First-principles data

Q: What does DFT (r2SCAN) give for orthorhombic AgCaGe (Imm2, #44)?
A: The Ag 4d orbital occupancy per atom is 9.8, the occupied Ag 4d band center relative to the Fermi level is -5.65 eV, the Ge 4s orbital occupancy per atom is 1.6, the occupied Ge 4s band center relative to the Fermi level is -8.93 eV, the Ge 4p orbital occupancy per atom is 3.7 and the occupied Ge 4p band center relative to the Fermi level is -2.90 eV.

Q: What does r²SCAN+rVV10 give for monoclinic AlTeY3 (C2/m, #12)?
A: The density of states at the Fermi level is 0.47 per eV per atom.

Task: estimate the DFT (r2SCAN) result for tetragonal CoTaTi2 (P4/mmm, #123).
Answer: Ta NQCC (absolute value) 74.1 MHz, highest Ta NQR frequency 15.9 MHz, zz component of the Co electric-field-gradient tensor in its principal axis system -0.80 ×10²¹ V/m², quadrupole asymmetry parameter for cobalt 0.00, Co NQCC (absolute value) 8.12 MHz and highest Co NQR frequency 1.74 MHz

Q: What does DFT (r2SCAN) give for tetragonal CaPt2Si2 (I4/mmm, #139)?
A: The ΔE_f is -0.96 eV per atom.

Q: What does DFT (r2SCAN) give for CaCu2P2 (I4/mmm)?
A: The calculated density is 4.90 g/cm3.

Task: estimate the DFT (r2SCAN) result for cubic BaNaO6WY (F-43m, #216).
Answer: zz component of the Na electric-field-gradient tensor in its principal axis system 0.00 ×10²¹ V/m², zz component of the Ba electric-field-gradient tensor in its principal axis system 0.00 ×10²¹ V/m², zz component of the Y electric-field-gradient tensor in its principal axis system 0.00 ×10²¹ V/m², zz component of the W electric-field-gradient tensor in its principal axis system 0.00 ×10²¹ V/m², zz component of the O electric-field-gradient tensor in its principal axis system -0.85 ×10²¹ V/m² and quadrupole asymmetry parameter for oxygen 0.33

Task: estimate the DFT (r2SCAN) result for trigonal Au2MgSi2Sr (P-3m1, #164).
Answer: imaginary dielectric function ε_2 (interband only) at 3 eV 12 and imaginary dielectric function ε_2 (interband only) at 5 eV 5.7

Q: What does DFT (r2SCAN) give for rhombohedral Cu2RhY4Zn (R-3m, #166)?
A: The spectral width of the hyperbolic regime is 0.00 eV and the interband ε_2 averaged over 800–2500 nm is 31.